Calculated properties

Ti5C4O(001) surface (Immm, No. 71), 15.2 Å thick film by r²SCAN+rVV10 -> surface energy per unit area 3.88 J/m2
Ti2ZnAl3(10-10) surface (P63/mmc, No. 194), 8.9 Å thick film by PET-OMAD-S (machine-learned potential) -> surface energy per unit area 1.74 J/m2
YTaN2O(010) surface (Pmc21, No. 26), 18.4 Å thick film by AM05 (remark: doubtful: it includes the strain energy of another functional's geometry) -> surface energy per unit area 0.89 J/m2
MgScRhPd(110) surface (F-43m, No. 216), 4.5 Å thick film by BLYP (remark: doubtful: it includes the strain energy of another functional's geometry) -> surface energy per unit area 0.99 J/m2
Fe2NiAs(100) surface (I-4, No. 82), 9.1 Å thick film by PBEsol -> surface energy per unit area 1.76 J/m2
Pb3Sn2SeTe4(100) surface (I4/mmm, No. 139), 8.9 Å thick film by PET-OMAD-S (machine-learned potential) -> surface energy per unit area 0.29 J/m2
MgZrNi2 (Fm-3m), (110) surface, 4.4 Å film by BEEF-vdW -> surface energy per unit area 1.49 J/m2
Pb3Sn3S2Se4(10-10) surface (P-3m1, No. 164), 3.6 Å thick film by PBEsol -> surface energy per unit area 0.49 J/m2
CoCu4Al5(100) surface (C2/m, No. 12), 10.0 Å thick film by HSE06 (remark: doubtful: it includes the strain energy of another functional's geometry) -> surface energy per unit area 1.64 J/m2
Hf2ZrNi(110) surface (P4/mmm, No. 123), 8.9 Å thick film by LDA (remark: doubtful: it includes the strain energy of another functional's geometry) -> surface energy per unit area 1.91 J/m2
Cr2C(11-20) surface (R-3m, No. 166), 5.5 Å thick film by HSE06 (remark: doubtful: it includes the strain energy of another functional's geometry) -> surface energy per unit area 3.55 J/m2
Pt5Zn(101) surface (P4/mmm, No. 123), 10.7 Å thick film by r2SCAN -> surface energy per unit area 1.79 J/m2